triclinic Sr₃Ru(CN)₄ [P1, triclinic] by r2SCAN+rVV10 → frequency of the lowest-lying optical mode 40 cm-1, highest zone-centre phonon wavenumber with the longitudinal-optical (LO) correction 1917 cm-1, total width Δω of the hyperbolic spectral ranges 446 cm-1, lowest polar transverse optical phonon frequency ωTO 40 cm-1
orthorhombic K₂SbF₅ [Cmcm, orthorhombic] by r2SCAN+rVV10 → frequency of the lowest-lying optical mode 16 cm-1, highest zone-centre phonon wavenumber with the longitudinal-optical (LO) correction 577 cm-1, total width Δω of the hyperbolic spectral ranges 300 cm-1, lowest polar transverse optical phonon frequency ωTO 50 cm-1